First-principles data

HSE06 predicts that Cu3Ag2Co2 (Cm) has a D(E) averaged from about 0.2 eV below to about 0.2 eV above EF of 0.263 states/eV per atom, a spin polarization near the Fermi level of -12.86 % and a max. atomic spin moment ms of 2.079 μB. LAK gives Sc2AgZn (Cmcm) a D(E) averaged from about 0.2 eV below to about 0.2 eV above EF of 0.639 states/eV per atom.